Calculated properties

| crystal | symmetry | case | method | remark | substitution energy [eV] |
|---|---|---|---|---|---|
| Cs$_{3}$FeBr$_{5}$ | No. 140 | Te on the Br site (Te$_{\mathrm{Br}}$) (next to 1 Fe), 1 in 20 | HSE06 | - | 2.25 |
| TiRuAl$_{2}$ | No. 216 | Zr on the Ti site (Zr$_{\mathrm{Ti}}$), 1 in 16 | GGA-PBEsol | - | 0.31 |
| tavorite-type VPO$_{4}$F | - | Ti on the vanadium site (Ti$_{\mathrm{V}}$), 1 in 4 | r²SCAN | doubtful: it includes the strain energy of another functional's geometry | -2.47 |
| breyite (monocalcium silicate) | No. 2 | Se on the O site (Se$_{\mathrm{O}}$) (site 1 of 9), 1 in 36 | r²SCAN | doubtful: it includes the strain energy of another functional's geometry | 5.13 |
| Cd$_{5}$ZnS$_{6}$ | No. 146 | Cl on the S site (Cl$_{\mathrm{S}}$) (site 4 of 4), 1 in 12 | GGA-PBEsol | - | 0.79 |
| ordered In0.5Ga0.5AlO3 | R3m, rhombohedral | Ge-on-Ga substitution, 1 in 4 | r2SCAN+rVV10 | - | 2.70 |
| Pb4SnSe4Te | Cm | Sb substituting for Pb (site 2 of 4), 1 in 12 | HSE06 | doubtful: it includes the strain energy of another functional's geometry | 1.69 |
| In3Ga4AlN8 | R3m | Hg substituting for In (site 2 of 3), 1 in 9 | r²SCAN | - | 3.38 |
| dinickel silicide | No. 189 | In on the Si site (In$_{\mathrm{Si}}$) (11-fold site), 1 in 9 | GGA-PBEsol | - | 2.10 |
| yttrium hexaboride | No. 221 | Al on the B site (Al$_{\mathrm{B}}$), 1 in 24 | r²SCAN | - | 3.69 |
| Sr5Bi2O2 | P4/mmm | S substituting for O, 1 in 8 | HSE06 | doubtful: it includes the strain energy of another functional's geometry | 1.61 |
| Hf$_{2}$PdSb$_{3}$ | No. 115 | Au on the Pd site (Au$_{\mathrm{Pd}}$), 1 in 4 | PET-OMat-S (machine-learned potential) | - | 0.39 |
| WMo3Se3Te5 | P1 | S substituting for Te (site 2 of 5), 1 in 10 | r²SCAN | doubtful: it includes the strain energy of another functional's geometry | -1.06 |
| In$_{3}$Au$_{3}$PdSn$_{2}$ | No. 156 | Sb on the Sn site (Sb$_{\mathrm{Sn}}$) (10-fold site), 1 in 8 | r²SCAN | - | 0.31 |
| ScCo$_{2}$ZnGe$_{2}$ | No. 164 | Cd on the Zn site (Cd$_{\mathrm{Zn}}$), 1 in 6 | r2SCAN+rVV10 | - | 1.35 |
| Ca$_{2}$Zn$_{2}$In | No. 127 | Pb on the In site (Pb$_{\mathrm{In}}$), 1 in 6 | LDA | doubtful: it includes the strain energy of another functional's geometry | -0.11 |
| Ta$_{2}$W$_{2}$S$_{7}$Te | No. 156 | vanadium on the W site (next to 3 S and 3 Te), 1 in 8 | SOGGA11 | doubtful: it includes the strain energy of another functional's geometry | -0.49 |
| Mg2Mo3O8 | P63mc | Na substituting for Mg (6-fold site), 1 in 4 | r²SCAN | doubtful: this method may have relaxed the cell to another structure than the given one | 2.47 |
| CaYPd$_{4}$Al$_{2}$ | No. 187 | La on the Y site (La$_{\mathrm{Y}}$), 1 in 4 | TPSS | doubtful: it includes the strain energy of another functional's geometry | 0.41 |
| W3MoS3Se5 | P3m1 | Cl substituting for Se (site 1 of 5), 1 in 15 | revTPSS | doubtful: it includes the strain energy of another functional's geometry | 1.30 |
| Cu3Au-type VPt$_{3}$ | - | Mg on the Pt site (Mg$_{\mathrm{Pt}}$), 1 in 24 | HSE06 | - | -0.68 |
| PbTi$_{3}$O$_{7}$ | No. 11 | vanadium on the Ti site (site 3 of 3), 1 in 12 | r2SCAN+rVV10 | - | 2.16 |
| Sc4As2SeS | P2/m | Br substituting for S, 1 in 4 | GGA-PBEsol | - | 1.60 |
| Ga$_{2}$Al$_{4}$N$_{5}$As | No. 8 | S on the N site (S$_{\mathrm{N}}$) (site 2 of 5), 1 in 10 | HSE06 | doubtful: it includes the strain energy of another functional's geometry | 1.12 |
| VPt$_{9}$Pd$_{2}$ | No. 123 | Fe on the vanadium site (Fe$_{\mathrm{V}}$), 1 in 4 | SevenNet-0 (machine-learned potential) | - | 1.75 |
| Pt$_{2}$Te$_{3}$ | No. 12 | Ag on the Pt site (Ag$_{\mathrm{Pt}}$) (next to 6 Te), 1 in 12 | SevenNet-l3i5 (machine-learned potential) | - | 1.36 |
| FeAl$_{2}$ | No. 70 | Rh on the Fe site (Rh$_{\mathrm{Fe}}$), 1 in 16 | r²SCAN | doubtful | -3.82 |
| In3GaS4 | P2/m | As substituting for S (site 1 of 4), 1 in 16 | HSE06 | doubtful: it includes the strain energy of another functional's geometry | 2.19 |
| Mg$_{5}$PdIn | No. 123 | Hg on the In site (Hg$_{\mathrm{In}}$), 1 in 4 | HSE06 | - | -0.16 |
| Y$_{3}$IrRhPtZn$_{3}$ | No. 143 | Pd on the Rh site (Pd$_{\mathrm{Rh}}$), 1 in 6 | MACE-MPA-0 (machine-learned potential) | - | -0.13 |
| TiSn2O6 | P42/mnm | Cl substituting for O (site 2 of 2), 1 in 24 | SOGGA11 | doubtful: it includes the strain energy of another functional's geometry | 3.62 |
| Ag2GaSnSe4 | I-4 | Mn substituting for Ag (site 1 of 2), 1 in 10 | MACE-MPA-0 (machine-learned potential) | - | -0.21 |